Computed values

LDA run on defect-pyrochlore polymorph of SrGeO₃, stress-free (remark: not checked against measurements; the defect-pyrochlore cell's phonons weren't tested) finished: E − E_perovskite = 1456.6 meV per formula unit
HSE06 on r²SCAN+rVV10 geometries run on defect-pyrochlore polymorph of BaCeO₃, stress-free (remark: not checked against measurements; the defect-pyrochlore cell's phonons weren't tested) finished: E − E_perovskite = 1052.7 meV per formula unit